Simulation summary

[r2SCAN+rVV10] H1 La1 Si1 in Cmcm, no. 63: formation energy = -0.84 eV per atom
[r2SCAN+rVV10] N2 Sb1 Th2 in I4/mmm, no. 139: formation energy = -1.78 eV per atom
[r2SCAN+rVV10] SrZrO3 in Pnma: formation energy = -3.65 eV per atom [experimental value: formation enthalpy -1778.2 kJ/mol (298 K)]
[r2SCAN] Tl5Te2Br in I4/mcm: formation energy = -0.53 eV per atom [experimental value: formation enthalpy -344.5 kJ/mol (298 K, EMF)]